MgAgAs-type ScAuSn, +1.5% uniaxial strain along [001] by RPBE -> lowest optical phonon at the zone centre (negative if imaginary) 138.6 cm⁻¹
Al2 Co1 Ru1 [Fm-3m, No. 225] by PBEsol -> lowest optical phonon at the zone centre (negative if imaginary) 219.3 cm⁻¹
P2 Pb1 Si1 [P3m1, No. 156] by PBE+D3 -> lowest optical phonon at the zone centre (negative if imaginary) 60.71 cm⁻¹
ordered InP0.5As0.5 [P-4m2, No. 115], -1% uniaxial strain along [001] by SevenNet-l3i5+D3(BJ) (machine-learned potential) -> lowest optical phonon at the zone centre (negative if imaginary) 56.90 cm⁻¹
anti-CdCl2-type Cs2O, +1.2% biaxial strain in the (0001) plane by PET-MAD-S 1.6 (machine-learned potential) (remark: doubtful: it relaxed to a cell whose proportions differ from the given one's by over 8%) -> lowest optical phonon at the zone centre (negative if imaginary) 55.23 cm⁻¹
rock-salt CaS, +2% uniaxial strain along [001] by PBE -> lowest optical phonon at the zone centre (negative if imaginary) 182.3 cm⁻¹, mean electronic relative permittivity 4.963, long-wavelength refractive index (mean over directions) 2.228, birefringence (extraordinary less ordinary index) -0.011
SnCdS2 [P4/mmm], +3% uniaxial strain along [100], other dimensions held by PET-OMAD-S (machine-learned potential) -> lowest optical phonon at the zone centre (negative if imaginary) 44.35 cm⁻¹
Mo1 Rh1 [R-3m, No. 166], +2% biaxial strain in the (0001) plane, other dimensions held by PBE -> lowest optical phonon at the zone centre (negative if imaginary) 97.30 cm⁻¹
Ag2 Mg3 S4 [P-43m, No. 215] by PBEsol -> lowest optical phonon at the zone centre (negative if imaginary) 65.71 cm⁻¹, birefringence (extraordinary less ordinary index) 0.000
Ag1 Ti2 [I4/mmm, No. 139], +3% uniaxial strain along [110] by r²SCAN -> lowest optical phonon at the zone centre (negative if imaginary) 126.5 cm⁻¹
Cs4HgP2 [R-3m] by PET-OMAD-S (machine-learned potential) -> lowest optical phonon at the zone centre (negative if imaginary) 30.22 cm⁻¹
Ba2 Fe1 O6 Ta1 [P4/mmm, No. 123] by PET-OMat-S (machine-learned potential) (remark: not the ground state) -> lowest optical phonon at the zone centre (negative if imaginary) 59.74 cm⁻¹
SrSi2 [R-3m] by r²SCAN -> lowest optical phonon at the zone centre (negative if imaginary) 129.5 cm⁻¹
PdCuAl2 [P-3m1] by PBE -> lowest optical phonon at the zone centre (negative if imaginary) 133.3 cm⁻¹
HfAlC2 [P4/mmm] by PBEsol -> lowest optical phonon at the zone centre (negative if imaginary) 166.1 cm⁻¹
Pb3Sb [Pm] by PET-OMAD-S (machine-learned potential) -> lowest optical phonon at the zone centre (negative if imaginary) 15.58 cm⁻¹
Au2 Na2 Se1 Te1 [P4mm, No. 99], at 1 GPa by PBEsol -> lowest optical phonon at the zone centre (negative if imaginary) -65.21 cm⁻¹
Pt3 Ru5 [Pmm2, No. 25] by PET-OMAD-S (machine-learned potential) -> lowest optical phonon at the zone centre (negative if imaginary) 78.58 cm⁻¹
ordered Sn0.5Ge0.5O2 [Cmmm, No. 65], at 2.5 GPa by PBE -> lowest optical phonon at the zone centre (negative if imaginary) 110.7 cm⁻¹
w-BN [P63mc, No. 186], +1.5% biaxial strain in the (0001) plane by PBE -> lowest optical phonon at the zone centre (negative if imaginary) 472.7 cm⁻¹
K2NiO2 [I4/mmm], -1% biaxial strain in the (001) plane by PBEsol -> lowest optical phonon at the zone centre (negative if imaginary) 92.15 cm⁻¹
ordered In0.5Ga0.5N [P3m1, No. 156] by PET-OMat-S (machine-learned potential) -> lowest optical phonon at the zone centre (negative if imaginary) 111.5 cm⁻¹
C4 Hf2 Nb1 Ta1 [C2/m, No. 12] by PET-OMat-S (machine-learned potential) -> lowest optical phonon at the zone centre (negative if imaginary) 119.4 cm⁻¹
Hf2 O8 Sn1 Zr1 [Pmm2, No. 25] by MACE-MPA-0 (machine-learned potential) -> lowest optical phonon at the zone centre (negative if imaginary) -84.30 cm⁻¹
ordered Mg0.5Cd0.5F2 [Cmmm, No. 65], +3% biaxial strain in the (010) plane, other dimensions held by LDA -> lowest optical phonon at the zone centre (negative if imaginary) 67.54 cm⁻¹
HfZrTaN3 [P3m1] by PET-OMat-S (machine-learned potential) -> lowest optical phonon at the zone centre (negative if imaginary) 99.11 cm⁻¹
Hf1 Mo1 N2 [P-6m2, No. 187], +2% biaxial strain in the (0001) plane, other dimensions held by PBEsol -> lowest optical phonon at the zone centre (negative if imaginary) 60.83 cm⁻¹
GeSi7 [P-4m2], -3% biaxial strain in the (001) plane by LDA -> lowest optical phonon at the zone centre (negative if imaginary) 92.99 cm⁻¹
wurtzite InAs [P63mc], -1.5% biaxial strain in the (0001) plane by PBE -> lowest optical phonon at the zone centre (negative if imaginary) 37.15 cm⁻¹
Zn2SnSiO6 [R3] by MACE-MPA-0 (machine-learned potential) -> lowest optical phonon at the zone centre (negative if imaginary) 95.26 cm⁻¹
Al1 N2 Y1 [R-3m, No. 166] by PBEsol -> lowest optical phonon at the zone centre (negative if imaginary) 168.1 cm⁻¹, mean electronic relative permittivity 8.214, long-wavelength refractive index (mean over directions) 2.866, birefringence (extraordinary less ordinary index) 0.057
AgCoNiAl3 [P3m1] by PET-OMat-S (machine-learned potential) -> lowest optical phonon at the zone centre (negative if imaginary) 107.8 cm⁻¹